Calculated properties

C8H17B10NO (P21) by r2SCAN+rVV10 => elastic stiffness constant C46 -0.8 GPa
BaPd2Al (P63/mmc) by DFT (r2SCAN) => principal EFG component V_zz at the Ba site -16.8 ×10²¹ V/m², asymmetry parameter of the electric field gradient at Ba 0.00, Ba quadrupolar coupling constant C_Q (absolute value) 95.9 MHz, highest Ba NQR frequency 47.9 MHz, principal EFG component V_zz at the Pd site 7.61 ×10²¹ V/m², asymmetry parameter of the electric field gradient at Pd 0.00
CsOsWO6 (Imma) by DFT (r2SCAN) => mean Bader atomic volume of cesium 35.4 Å³, mean Bader atomic volume of osmium 10.6 Å³, mean Bader atomic volume of tungsten 8.6 Å³, mean Bader atomic volume of oxygen 13.5 Å³
Pd3Ti2Zr (P4/mmm) by DFT (r2SCAN) => mean Bader atomic volume of zirconium 15.0 Å³, mean Bader atomic volume of titanium 10.8 Å³, mean Bader atomic volume of palladium 20.4 Å³
ScSbTe (Pnma) by r2SCAN+rVV10 => rigidity modulus 40.3 GPa, Young's modulus E 101 GPa, lateral contraction ratio ν 0.26, crystal density 6.47 g/cm^3, bulk modulus under hydrostatic loading 68.7 GPa, elastic anisotropy index Aᵁ 0.30
Ba2PdZn4Ge3 (P-4m2) by DFT (r2SCAN) => mean atoms-in-molecules (AIM) charge on Ba 1.24 e, mean atoms-in-molecules (AIM) charge on Pd -0.65 e, mean atoms-in-molecules (AIM) charge on Zn 0.13 e, mean atoms-in-molecules (AIM) charge on Ge -0.78 e
Zn3Sc2 (Cmcm) by DFT (r2SCAN) => logarithmic volume derivative of the magnetic moment -0.72, bulk modulus under hydrostatic loading 79.9 GPa
InZn2La2 (Cmmm) by DFT (r2SCAN) => maximum ρλ over the transport axes 19.9 ×10⁻¹⁶ Ω m², spin polarization of the current -4 %
Cs2MgMnH6 (P-3m1) by r2SCAN shifted to the HSE06 gap => ordinary refractive index at 589 nm 1.79, real part of the refractive index for E ∥ c at 589 nm 1.86
Ga3Au3La (Pmmn) by DFT (r2SCAN) => R(450 nm) 56 %, R(550 nm) 54 %, R(633 nm) 61 %, R(650 nm) 62 %
AlGa3Zn3 (P63/m) by DFT (r2SCAN) => 3d orbital population per Zn atom (occupied states) 10, occupied Zn 3d band center relative to the Fermi level -7.91 eV, 4s orbital population per Ga atom (occupied states) 1.3, occupied Ga 4s band center relative to the Fermi level -5.71 eV, 4p orbital population per Ga atom (occupied states) 2.3, occupied Ga 4p band center relative to the Fermi level -4.47 eV
MgSbO2Br (P21/m) by r2SCAN+rVV10 => principal EFG component V_zz at the Mg site 1.96 ×10²¹ V/m², asymmetry parameter of the electric field gradient at Mg 0.14, Mg quadrupolar coupling constant C_Q (absolute value) 9.44 MHz, highest Mg NQR frequency 2.82 MHz, principal EFG component V_zz at the Sb site -29.0 ×10²¹ V/m², asymmetry parameter of the electric field gradient at Sb 0.21